Computed values

Compound, Space group, System, Theory, Remark, Result
transition state of the gas-phase protolysis Pt(MeCp)(CH3)3 + HCl → Pt(CH3)3Cl + MeCpH, -, singlet path; MeCpH: 1-methylcyclopentadiene, ωB97X-D3(BJ), -, magnitude of ν_imag 114 cm⁻¹; net Hirshfeld charge on the first reactant moiety 0.00 e
a-Si3N4 with 4.3 NH2/nm² and 4.3 NH/nm², -, "RuO4 adsorbed on a full inhibitor layer of octylphosphonic acid (bound by OctPO3H2 + NH2* → PC8H18O3* + NH3; 4.3 per nm²), cell footprint 1.16 nm², gas pressure set to 10 Pa", transition-state theory on rev-vdW-DF2//r2SCAN+rVV10, not checked against measurements; one patch of a glass that a learned potential made; the slab has a lower form; with estimated vibrations, "log10 of the equilibrium fractional coverage by the intact molecule at 250 °C, ignoring reactions -9.5"
amorphous In-Ga-Zn-O (In:Ga:Zn = 10:1:1), -, "O atom (bonded to 4 In; 2.89 Å from the defect) at an O vacancy holding two H (charge 0; as two H on metals; the missing O was bonded to 4 In; nearest metals In at 2.1 Å, In at 2.2 Å, In at 2.3 Å, In at 2.3 Å and In at 3.4 Å)", LAK on r2SCAN geometries, such values missed their lab check; a learned potential made the glass, NQCC C_Q for ¹⁷O 1.27 MHz
anatase TiO2, I41/amd, "vacancy of O, charge +2, atom: O with 2 Ti at 1.80 Å, part of the defect", HSE06 ΔSCF on r2SCAN geometries, such values missed their lab check, O 1s binding energy shift with respect to the pristine bulk 0.31 eV